[PET-MAD-S 1.6 (machine-learned potential)] TeMoO6, two-dimensional (2D) nanosheet, on the lattice of WMoO6: lowest optical phonon at the zone centre (negative if imaginary) = 74.39 cm⁻¹
[r2SCAN meta-GGA] ordered InSe0.75S0.25 (Pm-3m): lowest optical phonon at the zone centre (negative if imaginary) = 22.26 cm⁻¹
[GGA-PBEsol] ordered Cd0.5Zn0.5S0.5Se0.5 (R3m): lowest optical phonon at the zone centre (negative if imaginary) = 45.42 cm⁻¹
[GGA-PBEsol] CuPt-ordered InP0.5As0.5 (R3m): lowest optical phonon at the zone centre (negative if imaginary) = 46.22 cm⁻¹
[GGA-PBEsol] BC2N (P222_1), +1% uniaxial strain along [001]: lowest optical phonon at the zone centre (negative if imaginary) = 684.8 cm⁻¹, mean electronic relative permittivity = 5.682
[DFT-LDA] ordered In0.5Ga0.5As (P3m1): lowest optical phonon at the zone centre (negative if imaginary) = 46.09 cm⁻¹
[SevenNet-l3i5 (machine-learned potential)] ordered Ca0.5Sr0.5SnSe3 (P4/mmm): lowest optical phonon at the zone centre (negative if imaginary) = -125.3 cm⁻¹
[PET-OMat-S (machine-learned potential)] ordered GaP0.5As0.25Sb0.25 (R3m): lowest optical phonon at the zone centre (negative if imaginary) = 42.01 cm⁻¹
[GGA-PBE] ordered Hf0.5Zr0.5O2 (Cmmm), +1% biaxial strain in the (001) plane: lowest optical phonon at the zone centre (negative if imaginary) = 106.6 cm⁻¹, mean electronic relative permittivity = 4.853, long-wavelength refractive index (mean over directions) = 2.203
[GGA-PBEsol] germanium(II) iodide, two-dimensional (2D) nanosheet: lowest optical phonon at the zone centre (negative if imaginary) = 85.24 cm⁻¹
[GFN1-xTB (tight binding)] wurtzite InN (P63mc), at 1.5 GPa: lowest optical phonon at the zone centre (negative if imaginary) = 67.03 cm⁻¹
[GFN1-xTB (tight binding)] ordered Sn0.375Ge0.375Si0.25 (P3m1): lowest optical phonon at the zone centre (negative if imaginary) = 27.11 cm⁻¹
[GGA-PBEsol] ordered Mg0.5Zn0.5Se0.5Te0.5 (Pmm2): lowest optical phonon at the zone centre (negative if imaginary) = 54.35 cm⁻¹
[GFN1-xTB (tight binding)] paraguanajuatite (dibismuth triselenide), +3% biaxial strain in the (0001) plane: lowest optical phonon at the zone centre (negative if imaginary) = 22.07 cm⁻¹
[PET-OMat-S (machine-learned potential)] ordered Hf0.25Zr0.5Ti0.25N (Pmm2): lowest optical phonon at the zone centre (negative if imaginary) = 146.0 cm⁻¹
[GGA-PBE] cubic perovskite strontium hafnium oxide, at 8 GPa (remark: doubtful): lowest optical phonon at the zone centre (negative if imaginary) = 44.99 cm⁻¹
[GFN1-xTB (tight binding)] GaAl5P6 (P31m), -0.8% biaxial strain in the (0001) plane: lowest optical phonon at the zone centre (negative if imaginary) = 87.00 cm⁻¹
[PBEsol+D3(BJ)] bismuth oxyselenide (I4/mmm), -2.4% uniaxial strain along [001], other dimensions held: lowest optical phonon at the zone centre (negative if imaginary) = 78.80 cm⁻¹
[MACE-MPA-0 (machine-learned potential)] magnesium metasilicate (C2/m), +3% biaxial strain in the (100) plane, other dimensions held: lowest optical phonon at the zone centre (negative if imaginary) = 144.3 cm⁻¹
[DFT-LDA] ordered TiNCl0.5Br0.5 (Pmm2), -0.75% biaxial strain in the (001) plane: lowest optical phonon at the zone centre (negative if imaginary) = 80.49 cm⁻¹
[GGA-PBE] ordered TiSi0.5Ge0.5 (C2/m), +2% biaxial strain in the (001) plane, other dimensions held: lowest optical phonon at the zone centre (negative if imaginary) = 23.99 cm⁻¹
[MACE-MPA-0 (machine-learned potential)] LiMgPt4 (P-6): lowest optical phonon at the zone centre (negative if imaginary) = 63.74 cm⁻¹
[DFT-LDA] 1T-tantalum(IV) selenide (P-3m1): lowest optical phonon at the zone centre (negative if imaginary) = 159.4 cm⁻¹
[Stillinger-Weber (force field)] ordered Hg0.5Zn0.5S (P3m1), +3% uniaxial strain along [11-20]: lowest optical phonon at the zone centre (negative if imaginary) = 75.23 cm⁻¹